First-principles data

compound, space group, system, functional, remark, result
rhombohedral Ca2La2Zn2Al, "R3m, no. 160", 4/4 superlattice, r²SCAN+SOC, -, electronic density of states near the Fermi level (within about 0.4 eV) 0.821 states/eV per atom
RbHSO3, P-1, -, HSE06, -, formation enthalpy -1.49 eV per atom
monoclinic Ag2SnAsP, "P2/m, no. 10", 1/1 superlattice, LDA, "doubtful: the k-mesh, or the interpolation on it, may be too coarse", electronic density of states near the Fermi level (within about 0.4 eV) 0.408 states/eV per atom
hexagonal potassium ytterbium diselenide, "P6_3/mmc, no. 194", -, PBEsol, -, harmonic average of the effective mass of holes over crystal directions 0.456 m0
triclinic ordered MgSnSb0.5P0.5As, "P1, no. 1", 1/1 superlattice, HSE06, -, calculated electronic band gap 1.23 eV
rhombohedral La2AlFeO6, "R-3m, no. 166", 2/2 superlattice, HSE06, -, max. atomic spin moment ms 4.214 Bohr magnetons
hexagonal molybdenum diarsenide, "P6_3/mmc, no. 194", -, PBEsol+DMFT, -, maximum long-time d-shell magnetic moment in the paramagnetic phase 0.063 Bohr magnetons; largest unscreened (instantaneous) d-shell local moment 1.751 Bohr magnetons; ratio of the quasiparticle effective mass to the band mass 1.088
rock-salt VN, Fm-3m, -, LAK, -, electronic density of states near the Fermi level (within about 0.4 eV) 0.884 states/eV per atom
triclinic Cd3Zn3SeSTe4, "P1, no. 1", 2/2 superlattice, r²SCAN, -, harmonic average of the effective mass of holes over crystal directions 0.247 m0
cubic ordered Zr0.5Ti0.5Ir3, "Fm-3m, no. 225", 1/1 superlattice, vdW-DF-C09, -, electronic density of states near the Fermi level (within about 0.4 eV) 0.751 states/eV per atom
B1 magnesium telluride, -, -, LDA, -, strong-absorption edge at α = 10 × 10⁴ cm⁻¹ 2.487 eV; R at 589 nm 33.20 %; n at 589 nm 3.719; k (589 nm) 0.003; n at 193 nm 1.187; k (193 nm) 2.764
monoclinic ordered AgAl0.5In0.5Se2, "Pm, no. 6", 1/1 superlattice, PBEsol, -, average volume per atom 25.9 Å³ per atom